DFT results

Cs2SiP2 [Ibam], holes
functional: HSE06+SOC
Seebeck coefficient at 600 K (doping 1e+18 per cm³): 595 μV/K
Seebeck coefficient at 600 K (doping 1e+19 per cm³): 398 μV/K
Seebeck coefficient at 600 K (doping 1e+20 per cm³): 212 μV/K
Seebeck coefficient at 600 K (doping 1e+21 per cm³): 73 μV/K

Pt3Bi2Se2 [I213], electrons
functional: HSE06+SOC
Seebeck coefficient at 600 K (doping 1e+18 per cm³): -10 μV/K
Seebeck coefficient at 600 K (doping 1e+19 per cm³): -10 μV/K
Seebeck coefficient at 600 K (doping 1e+20 per cm³): -10 μV/K
Seebeck coefficient at 600 K (doping 1e+21 per cm³): -5 μV/K

monoclinic Ag3 P2 S8 Y1 [C2/c, monoclinic], holes
functional: r²SCAN+SOC
Seebeck coefficient at 600 K (doping 1e+18 per cm³): 744 μV/K
Seebeck coefficient at 600 K (doping 1e+19 per cm³): 546 μV/K
Seebeck coefficient at 600 K (doping 1e+20 per cm³): 348 μV/K
Seebeck coefficient at 600 K (doping 1e+21 per cm³): 153 μV/K

orthorhombic perovskite BaHfS₃, electrons
functional: HSE06+SOC
Seebeck coefficient at 600 K (doping 1e+18 per cm³): -590 μV/K
Seebeck coefficient at 600 K (doping 1e+19 per cm³): -396 μV/K
Seebeck coefficient at 600 K (doping 1e+20 per cm³): -222 μV/K
Seebeck coefficient at 600 K (doping 1e+21 per cm³): -76 μV/K